Compound; Case; Method; Remark; Result
bare monoclinic HfO2(-111); "etch step *HfCl + HCl(g) → *HfCl-Cl + H (on 1 O) (HCl splitting its H-Cl bond; once the site has reacted with 1 HCl), 1.31 nm² cell"; rev-vdW-DF2//r²SCAN+rVV10; "not checked against measurements; a higher saddle may lie on the way; a lower path may exist; other bonds change too; the product isn't quite the equation's; the saddle covers only a later part of the step; the saddle covers only part of the step"; reverse barrier 0.28 eV
O vacancy near the amorphous Al2O3/amorphous InGa3Zn2O8 interface; 0.7 Å into the amorphous Al2O3 from interface 1, total charge 0, reaction: the O vacancy + H2 → 2 H on its cations; r²SCAN+rVV10; "one path at one site in one model; not checked against measurements"; reverse barrier 2.10 eV
Si dangling bond backed by two C and one N near the nitrided SiO2/4H-SiC(11-20) interface; 0.6 Å into the 4H-SiC from interface 2, total charge 0, reaction: Si• + H2 → Si-H + H; RPBE; "one path at one site in one model; the end was held apart, and is no minimum; a doubtful saddle; no saddle lies above both ends; the same calculation in HSE06 missed its lab check"; reverse barrier 0.00 eV
α-cristobalite SiO2(101) with 4.9 single silanols per nm²; "reaction O-SiH2(NHtBu)* + NH3 → O-SiH2(NH2)* + tBuNH2 (co-reactant's ligand exchange; following O-H* + SiH2(NHtBu)2 → O-SiH2(NHtBu)* + tBuNH2; the grafted Si is bonded to one O of the surface), 1.63 nm² cell"; RPBE//r²SCAN+rVV10; "r2SCAN+rVV10 missed its lab check on barriers; a higher saddle may lie on the way; a lower path may exist; the by-product is still bonded"; reverse barrier (from the adsorbed products) 0.30 eV
an O vacancy near the interface of amorphous Al2O3 on bixbyite In2O3(001); 0.0 Å into the amorphous Al2O3 from interface 2, total charge +1, reaction: H in the O vacancy → the vacancy + H on a nearby anion; HISS; "one path at one site in one model; the products have a lower arrangement; not checked against measurements"; "reverse barrier 1.14 eV; reaction energy (final less initial state) 1.00 eV"
bare Si(001)-2×1 surface; reaction GeH4(g) → GeH3* + H* (dissociative adsorption) at neighbouring atoms of two dimers in one row (bare Si and bare Si), periodic surface cell, 2.36 nm²; rev-vdW-DF2//r²SCAN+rVV10; "r2SCAN+rVV10 missed its lab check on barriers; other bonds change too; the product isn't quite the equation's"; reverse barrier 1.53 eV
O vacancy near the interface of a HfO2 and SiO2 bilayer on Si(001), HfO2 outermost; 0.1 Å into the amorphous HfO2 from interface 2, the first interface of SiO2 with HfO2, total charge +1, reaction: H in the O vacancy → the vacancy + H on a nearby anion; r²SCAN; "one path at one site in one model; the products have a lower arrangement; not checked against measurements"; "reverse barrier 0.51 eV; reaction energy (final less initial state) 1.43 eV"
two-Si-backed N dangling-bond trap near Si3N4 on polar-face GaN; 2.7 Å into the amorphous Si3N4 from interface 1, the Ga face, (0001), of GaN against Si3N4, total charge 0, reaction: N-H + H′2 → N-H′ + HH′; HISS; "one path at one site in one model; the bonds that change differ from those named; an end point may not be fully relaxed; more than one step, with one saddle converged; not checked against measurements"; reverse barrier 1.42 eV
β-Si3N4(0001) with 6.0 NH2 and 6.0 NH per nm²; "reaction N-H* + N-SiH2Cl* → (N)2SiH2* + HCl (later ligand exchange; following N-H* + SiH2Cl2 → N-SiH2Cl* + HCl; the grafted Si is bonded to one NH of the surface), 1.50 nm² cell"; HSE06-D3(BJ)//r²SCAN+rVV10; "r2SCAN+rVV10 missed its lab check on barriers; may be largely strain; other bonds change too"; "reverse barrier (from the adsorbed products) 0.90 eV; overall barrier (largest rise from any state to a later one, desorption included) 1.93 eV"
otherwise H-passivated 4H-SiC(000-1) surface with bilayer-high steps; reaction CH3* + H* → CH4(g) (recombinative desorption) at two neighbouring atoms of a step's edge (Si-CH3 and Si-H), periodic surface cell, 2.62 nm²; r²SCAN+rVV10; "this method missed its lab check on barriers; a spin crossing wasn't calculated; a state with two lone dangling bonds may have a lower, spin-polarized form; a structure isn't fully relaxed; its electronic state is in doubt"; reverse barrier (from the adsorbed products) 0.93 eV
Si DB (SiO2≡Si•) near the SiO2/strained Si0.75Ge0.25(110) interface (Si0.75Ge0.25 lattice-matched to Si); 1.4 Å into the amorphous SiO2 from interface 1, total charge 0, reaction: Si• + NH3 → Si-NH2 + H; r²SCAN+rVV10; "one path at one site in one model; the released atom ends up bonded, not free; an end point may not be fully relaxed; more than one step, with one saddle converged; the path dips below its end; not checked against measurements"; reverse barrier 0.68 eV
hydroxylated tetragonal SrTiO3(001), SrO-ended, with 3.3 OH that bridge two Sr and 3.3 lattice OH per nm²; etch step *Sr + *OH + HF(g) + NH3(g) → *Sr-F + H2O(g) + NH3(g) (HF turning OH into H2O, with NH3 as the proton's relay, with its F going to Sr), 1.21 nm^2 surface supercell; RPBE//r²SCAN+rVV10; "not checked against measurements; a barrierless path may exist; a higher saddle may lie on the way; the saddle covers only a later part of the step; the saddle covers only part of the step; the saddle may be that of another motion; the surface is metastable, as it has a lower form"; reverse barrier (from the adsorbed products) 0.41 eV
bare (110) surface of rutile TiO2; "etch step *TiBr + HBr(g) → *TiBr-Br + H (on 1 O) (HBr splitting its H-Br bond; once the site has reacted with 1 HBr), 1.15 nm^2 surface supercell"; RPBE//r²SCAN+rVV10; "not checked against measurements; a barrierless path may exist; a higher saddle may lie on the way; a lower path may exist; other bonds change too; sensitive to the slab's thickness; the product isn't quite the equation's; the saddle covers only a later part of the step; the saddle covers only part of the step"; reverse barrier 0.14 eV
clean (10-10) face of ZnO in the wurtzite structure; etch step PF3(g) → F (on 2 Zn) + PF2 (on 1 O and 1 Zn) (PF3 breaking its P-F bond), supercell cross-section 1.34 nm²; HSE06-D3(BJ)//r²SCAN+rVV10; "not checked against measurements; the path starts from an adduct; the saddle covers only a later part of the step; the saddle covers only part of the step"; reverse barrier 0.03 eV
an O vacancy near the interface of amorphous SiO2 on amorphous InGaZnO4 (model 2); 1.3 Å into the amorphous InGaZnO4 from interface 2, total charge +1, reaction: H in the O vacancy → the vacancy + H on a nearby anion; r²SCAN; "one path at one site in one model; the products have a lower arrangement; not checked against measurements"; "reverse barrier 0.61 eV; reaction energy (final less initial state) 0.50 eV"
regular O site near the interface between amorphous InGa3Zn2O8 and amorphous HfO2 on top of it; 5.8 Å into the amorphous HfO2 from interface 1, total charge +1, reaction: O-H → H on another O, sought towards the channel's middle; r²SCAN; "one path at one site in one model; not checked against measurements"; reverse barrier 0.36 eV
ordinary bond between two Si atoms near the boundary between SiO2 and Si0.5Ge0.5(001) epitaxially strained to Si; 1.6 Å into the Si0.5Ge0.5 from interface 1, total charge 0, reaction: Si-Si + H2 → Si-H + H-Si; RPBE; "one path at one site in one model; not checked against measurements"; reverse barrier 1.34 eV
clean Si0.75Ge0.25(001)-(2×1), coherently strained to the Si lattice constant (−1.0%); "reaction BH3(g) → BH2* + H* (dissociative adsorption; BH2 goes to the Ge atom and H to the Si atom) at the two atoms of one dimer (bare Si and bare Ge), periodic surface cell, 2.36 nm²"; r²SCAN+rVV10; "this method missed its lab check on barriers; one random arrangement of the alloy; other bonds change too"; reverse barrier 0.12 eV
GaN(10-10) with each topmost Ga capped by one NH2 and each topmost N by one H; etch step *Ga + *NH2 + HF(g) → *Ga-F + NH3(g) (HF turning NH2 into NH3), supercell cross-section 0.99 nm²; rev-vdW-DF2//r²SCAN+rVV10; "not checked against measurements; a barrierless path may exist; a higher saddle may lie on the way; the saddle covers only a later part of the step; the saddle covers only part of the step"; reverse barrier (from the adsorbed products) 0.73 eV
regular O site near the interface between amorphous In3GaZn2O8 and amorphous HfO2 on top of it; 4.0 Å into the amorphous In3GaZn2O8 from interface 1, total charge +1, reaction: O-H → H on another O, sought towards the channel's middle; HISS; "one path at one site in one model; the products have a lower arrangement; not checked against measurements"; "reverse barrier 0.50 eV; reaction energy (final less initial state) -0.22 eV"
regular network Zn-O bond near the interface of a-InGaZn4O7 with an a-Al2O3 overlayer; 0.2 Å into the amorphous Al2O3 from interface 1, total charge 0, reaction: among the atoms of Zn-O + HF, a step that breaks Zn-O, O-H, O-Al, Al-O, Al-O, Al-O, Al-O and F-H and forms Ga-O, O-Al, O-Al, O-Al, Al-O, Al-F, Al-O, Al-O, Al-O, Al-F, Al-O and O-H; HISS; "one path at one site in one model; a more direct path may be much lower; an end point may not be fully relaxed; may include a change elsewhere in the stack; more than one step, with one saddle converged; the products have a lower arrangement; not checked against measurements"; reverse barrier 0.98 eV
otherwise H-covered Si(001)-2×1; "reaction BH2* + H* → BH* + H2(g) (elimination from an adsorbed fragment; the group's H leaves with the other site's H) at neighbouring atoms of two dimers in one row (Ge-BH2 and Ge-H), 2.36 nm² cell"; HSE06-D3(BJ)//r²SCAN+rVV10; "not checked against measurements; a lower path may exist; other bonds change too; the path's product lies well above the lowest; the surface rearranged as it relaxed"; reverse barrier (from the adsorbed products) 0.92 eV
regular network Zn-O bond near the interface of a-InGaZn4O7 with an a-HfO2 overlayer; 0.2 Å into the amorphous HfO2 from interface 1, total charge 0, reaction: Zn-O + H2 → Zn-H + H-O; RPBE; "one path at one site in one model; an end point may not be fully relaxed; not checked against measurements"; reverse barrier 1.00 eV
a regular O atom near the interface of amorphous Al2O3 on ZnO(11-20); 1.3 Å into the amorphous Al2O3 from interface 2, total charge +1, reaction: O-H → H on another O, sought towards the channel's middle; HISS; "one path at one site in one model; not checked against measurements"; reverse barrier 0.56 eV
N-Si2Al dangling bond near the polar Al0.25Ga0.75N/Si3N4 interfaces; 1.2 Å into the amorphous Si3N4 from interface 1, the metal face, (0001), of Al0.25Ga0.75N against Si3N4, total charge 0, reaction: N• + H2 → N-H + H; LC-ωPBE; "one path at one site in one model; the released atom ends up bonded, not free; an end point may not be fully relaxed; more than one step, with one saddle converged; the path dips below its end; no saddle lies above both ends; not checked against measurements"; reverse barrier 0.89 eV
an O vacancy near the interface of amorphous Al2O3 on amorphous InGaZnO4; 2.5 Å into the amorphous InGaZnO4 from interface 2, total charge +2, reaction: H in the O vacancy + H on a nearby anion → the vacancy + H2; HSE; "one path at one site in one model; an end point may not be fully relaxed; not checked against measurements"; reverse barrier 0.73 eV
a Si dangling bond (backed by two Si and one O) near the interface of HfO2 on Si(001); 0.6 Å into the Si from interface 2, the lower (001) face of Si against HfO2, total charge 0, reaction: Si• + NH3 → Si-NH2 + H; r²SCAN+rVV10; "one path at one site in one model; the bonds that change differ from those named; the released atom ends up bonded, not free; not checked against measurements"; reverse barrier 0.54 eV
Si4O5N2 on Si(001); Si dangling bond (backed by three Si, a centre of the Pb family) near the interface, 0.9 Å into the Si from interface 1, total charge 0, reaction: Si-H + HF → Si-F + H2; HISS; "one path at one site in one model; not checked against measurements"; reverse barrier 2.12 eV
O vacancy near the amorphous HfO2/amorphous SiO2 interface; 5.4 Å into the amorphous SiO2 from interface 1, total charge 0, reaction: Si-Si + H2 → Si-H + H-Si; RPBE; "one path at one site in one model; the products have a lower arrangement; not checked against measurements"; "reverse barrier 1.97 eV; reaction energy (final less initial state) 1.57 eV"